According to PBEsol, O_i in bcc Mo at the asymmetric Σ75 GB (3 4̄ 0)/(2 1̄1 10), 52.2° (MLIP stability rank 3/142 (rank 1 most stable), solute coverage 0.67 atoms/nm²) (remark: not checked against measurements) has an energy change on moving the solute from its most stable site in bulk Mo to this site (negative if bound) of -2.70 eV.